Calculated properties

LiSrSb (space group P4/nmm) | HSE06 | calculated smallest direct gap: 1.306 eV
ZrNb5N6 (space group P-6m2) | PBEsol | resistivity from phonons at 300 K (in the basal plane): 19.71 μΩ cm | resistivity from phonons at 300 K (along c): 30.65 μΩ cm | electron-phonon coupling constant λ: 0.216 | electrons' mean free path at 300 K: 11.16 nm